Task: estimate the r2SCAN result for ordered Mg-for-Si substitution (1 per 16 Si sites) in silicon (Si) in Fd$\bar{3}$m (charge-neutral Si$_{15}$Mg cell with F$\bar{4}$3m symmetry, under [111] uniaxial tensile stress, remaining stresses zero).
Answer: d(Si–Si) (most elongated Si–Si bond, tensile strain ε = 0%) 2.383 Å, d(Si–Si) (most elongated Si–Si bond, tensile strain ε = 1%) 2.397 Å, d(Si–Si) (most elongated Si–Si bond, tensile strain ε = 2.5%) 2.420 Å, d(Si–Si) (most elongated Si–Si bond, tensile strain ε = 5%) 2.461 Å, d(Si–Si) (most elongated Si–Si bond, tensile strain ε = 7.5%) 2.513 Å and d(Si–Si) (most elongated Si–Si bond, tensile strain ε = 10%) 2.576 Å

Task: estimate the r2SCAN result for cobalt disilicide (CoSi$_2$) in Fm$\bar{3}$m (CaF2-type, under uniaxial tensile stress along [100]) (remark: run without spin, though a magnetic state lies lower at the highest stress; past the first instability in r2SCAN).
Answer: d(Si–Si) (most elongated Si–Si bond, tensile strain ε = 30%) 3.453 Å, d(Si–Si) (most elongated Si–Si bond, tensile strain ε = 32.5%) 3.520 Å, d(Si–Si) (most elongated Si–Si bond, tensile strain ε = 35%) 3.586 Å, d(Si–Si) (most elongated Si–Si bond, tensile strain ε = 37.5%) 3.653 Å, d(Si–Si) (most elongated Si–Si bond, tensile strain ε = 40%) 3.719 Å and d(Si–Si) (most elongated Si–Si bond, tensile strain ε = 42.5%) 3.785 Å

Q: What does r2SCAN give for molybdenum disilicide (MoSi$_2$) in I4/mmm (C11b, uniaxial strain ⊥ (100), transverse lattice vectors fixed)?
A: The d(Si–Si) (most elongated Si–Si bond, tensile strain ε = 15%) is 2.796 Å.

Task: estimate the r2SCAN result for tungsten disilicide (WSi$_2$) in I4/mmm (C11b, uniaxial strain ⊥ (100), transverse lattice vectors fixed).
Answer: d(Si–Si) (most elongated Si–Si bond, tensile strain ε = 0%) 2.628 Å, d(Si–Si) (most elongated Si–Si bond, tensile strain ε = 1.2%) 2.641 Å, d(Si–Si) (most elongated Si–Si bond, tensile strain ε = 3%) 2.661 Å, d(Si–Si) (most elongated Si–Si bond, tensile strain ε = 6%) 2.695 Å, d(Si–Si) (most elongated Si–Si bond, tensile strain ε = 9%) 2.729 Å and d(Si–Si) (most elongated Si–Si bond, tensile strain ε = 12%) 2.764 Å